a single Rh adatom on Mo(100) | GGA-PBEsol | distance to the nearest Mo atom (at its lowest site) 2.56 Å | height above the clean surface's outermost atom (at its lowest site) 1.17 Å | Bader charge (at its lowest site) -0.84 e | magnitude of its Hirshfeld spin moment (at its lowest site) 0.00 μB